Calculated properties

compound & space group & theory & lowest optical phonon at the zone centre (negative if imaginary) [cm⁻¹] \\
\hline
Sb2S3 & R-3m & PBE+D3(BJ) & 56.33 \\
C$_5$MoSi$_4$ & P3m1 & PET-OMAD-S (machine-learned potential) & 88.76 \\
boron selenide (B$_2$Se$_3$) & R-3c & rev-vdW-DF2 & 31.65 \\
Ti2CoCu & P4/mmm & PBE & 105.2 \\